crystal; symmetry; case; functional; remark; result
MoS6W2; -; freestanding sheet, uniaxial Δa/a0 = +2.4%, with a the shortest lattice vector; DFT-PBE; doubtful; hole mass (harmonic mean over directions) 2.534 m_e
SiGe5N8; Pm; +1.5% biaxial strain in the (001) plane, other dimensions held; DFT-PBEsol; -; mean electron effective mass 0.27 electron masses
ordered MoSe0.5Te1.5; Imm2; (010) biaxial strain, ε = +2%; rev-vdW-DF2; -; "energy relative to the unstrained cell 9.242 meV/atom; mean in-plane stress, positive in tension 3.002 GPa"
NbO6Sr2Ti; P4/mmm; +0.8% uniaxial deformation along [110]; LAK; -; density of states within about 0.2 eV of the Fermi level 0.205 states/eV per atom
ordered Zn0.8Cd0.2Se0.2Te0.8; P4mm; -; PET-MAD-S 1.6 (machine-learned potential); -; volume 28.2 Å³ per atom
Al8C3Si3; Cm; -; DFT-PBEsol; -; "shortest distance from Si to its first shell of neighbours 2.424 Å; longest distance from Si to its first shell of neighbours 2.885 Å"
MgO6Zn5; P31m; -; DFT-PBE; -; formation energy -1.65 eV per atom
C2K3O12V3; P31m; -; DFT-r2SCAN; -; largest spin moment on one atom 0.780 μB
Ta2Re2S5Te3; Cm; -; PBE+D3(BJ); -; volume 20.3 Å³ per atom
MnFe4Co2Ni3; P4mm; -; PET-OMat-S (machine-learned potential); without LO-TO splitting; highest zone-center phonon frequency 285 cm⁻¹
Lu2InGaSe6; P-6m2; -; DFT-PBEsol; -; "density 6.356 g/cm³; mean distance to the nearest neighbour 2.644 Å; lattice constant a 4.339 Å; lattice constant c 16.16 Å; mean distance from the Lu site to its 6 nearest neighbours 2.847 Å"
AuCu3-type lanthanum tristannide; -; -; DFT (LDA); doubtful; density of states within about 0.2 eV of the Fermi level 0.601 states/eV per atom
NaZnP; P4/nmm; -3% uniaxial strain along [001]; DFT-PBE; -; uniaxial stress, positive in tension -2.071 GPa
LiPdGa2; Fm-3m; +1.6% biaxial strain in the (001) plane; PET-MAD-S 1.6 (machine-learned potential); -; "energy relative to the unstrained cell 0.056 meV/atom; mean in-plane stress, positive in tension 0.233 GPa"
SnSi3O8; C2/m; -1% biaxial strain in the (010) plane; PET-OMat-S (machine-learned potential); -; volume 8.9 Å³ per atom
MoS4Sn; P2/m; -; DFT (LDA); -; "density of states within about 0.2 eV of the Fermi level 0.393 states/eV per atom; shear modulus (Hill average) 35.48 GPa; Young's modulus (Hill average) 87.49 GPa"
ordered LiTa0.5Nb0.5O3; I4mm; (001) biaxial strain, ε = -0.75%; HSE06@PBE; -; calculated band gap 4.05 eV
AlGaIn4Sb6; P3m1; -; RPBE; doubtful: it includes the strain energy of another functional's geometry; formation energy -0.11 eV per atom
B2 cobalt aluminide; -; at 5 GPa; DFT (LDA); -; "density of states within about 0.2 eV of the Fermi level 0.387 states/eV per atom; mean Fermi velocity 3.442 10⁵ m/s"
O9SeW2; P4/mmm; -; PET-MAD-S 1.6 (machine-learned potential); -; volume 13.0 Å³ per atom
Sn3Si2Ge5; R3m; -; MACE-MPA-0 (machine-learned potential); without LO-TO splitting; highest zone-center phonon frequency 377 cm⁻¹
MoN2Zr; P-3m1; -; PET-OMAD-S (machine-learned potential); without LO-TO splitting; highest zone-center phonon frequency 840 cm⁻¹
Al2GaP3; I-4m2; (100) biaxial strain, ε = +1%; rSCAN; doubtful; mean electron effective mass 0.34 electron masses
Ge4PdPt3; Pm; (010) biaxial strain, ε = +0.75%; DFT-PBE; -; "lattice constant a 5.866 Å; lattice constant b 3.678 Å; lattice constant c 6.260 Å; density 12.08 g/cm³; mean distance to the nearest neighbour 2.519 Å; shortest distance from Ge to its first shell of neighbours 2.512 Å"
Ni5SbY; Pnma; -; DFT-PBE; -; formation energy -0.37 eV per atom
KSc2AgO4; C2/m; +3% uniaxial strain along [100]; DFT-PBEsol; -; volume 13.4 Å³ per atom
NbO4Ti; I-4m2; -; DFT-r2SCAN; -; "density of states within about 0.2 eV of the Fermi level 0.426 states/eV per atom; spin polarisation near the Fermi level 78.84 %; largest spin moment on one atom 0.400 μB"
PtSe3TeZn3; P4/mmm; -; DFT-r2SCAN; -; volume 19.6 Å³ per atom
CaIn2P2; P6_3/mmc; lattice fixed to that of SrIn2P2; RPBE; -; lowest optical phonon at the zone centre (negative if imaginary) 37.26 cm⁻¹
Na4O3Sn; Cc; (100) biaxial strain, ε = -2.4%; DFT (LDA); -; calculated smallest direct gap 2.031 eV
CdGe2O7Sn; C2; +2% uniaxial deformation along [100]; HSE06@PBE; -; calculated band gap 3.60 eV
SiC; P63/mmc; -; DFT-PBEsol; -; density of states within about 0.2 eV of the Fermi level 0.107 states/eV per atom